Simulation summary

MgCdS2 (space group R3m) (-1.5% biaxial strain in the (0001) plane) was studied in GGA-PBEsol, where its mean atomic volume equals 23.3 Å³ per atom.
Within HSE, TiAgF₆ (space group #2) (+1.5% biaxial strain in the (001) plane, other dimensions held) is found to have a highest spin moment of any atom of 0.713 μB.
Ti2TaVC4 (space group R-3m) was studied in GGA-PBEsol, where its mean atomic volume equals 9.9 Å³ per atom.
Within r²SCAN, FePb₂ (space group #136) (remark: not the ground state) is found to have a mean atomic volume of 26.6 Å³ per atom.
ordered Mg₀.₅Cd₀.₅S₀.₅Se₀.₅ (space group #156) (-1.5% biaxial strain in the (0001) plane) was studied in r²SCAN, where its strain energy Es equals 3.567 meV/atom and its avg. in-plane stress (+ = tension) equals -1.406 GPa.
V₅Cu (space group #65) was studied in r²SCAN, where its mean atomic volume equals 13.0 Å³ per atom.
Within GGA-PBEsol, HfGeSi₂O₈ (space group #71) is found to have a formation energy of -2.63 eV/atom.
Within HSE, ordered K₀.₅Na₀.₅BaBr₃ (space group #146) (-0.75% biaxial strain in the (0001) plane) is found to have a calculated band gap Eg of 5.75 eV.